Simulation summary

the gas-phase dissociation TaF4(SMe) → TaF4 + SMe by ωB97M-V//ωB97X-D3(BJ) (remark: not checked against measurements) => BDE at 0 K 3.21 eV
ilmenite-structured LaErO3, at equilibrium lattice parameters by DFT (LDA) (remark: not checked against measurements; the ilmenite-type cell's phonons weren't tested) => ΔE vs. perovskite 290.3 meV per formula unit
adlayer of acac on Ru/Si-terminated CsCl-type RuSi(110), 0.97 nm² cell, acac: acetylacetonate by rev-vdW-DF2 (remark: not checked against measurements) => integral formation energy per adsorbate at 1.0 nm⁻² coverage, vs. CH4(g), H2O(g) and H2(g) 4.53 eV, integral formation energy per adsorbate at 2.1 nm⁻² coverage, vs. CH4(g), H2O(g) and H2(g) 4.40 eV, integral formation energy per adsorbate at 3.1 nm⁻² coverage, vs. CH4(g), H2O(g) and H2(g) 4.73 eV, integral formation energy per adsorbate at 4.1 nm⁻² coverage, vs. CH4(g), H2O(g) and H2(g) 4.95 eV, integral formation energy per adsorbate at 5.1 nm⁻² coverage, vs. CH4(g), H2O(g) and H2(g) 5.38 eV
Si2=N• dangling bond near the Si3N4/polar Al0.25Ga0.75N interfaces, 3.3 Å into the amorphous Si3N4 from interface 2, the N face, (000-1), of Al0.25Ga0.75N against Si3N4, total charge 0, reaction: N• + H2 → N-H + H by HISS (remark: one path at one site in one model; the released atom ends up bonded, not free; an end point may not be fully relaxed; more than one step, with one saddle converged; the path dips below its end; not checked against measurements) => backward barrier 2.40 eV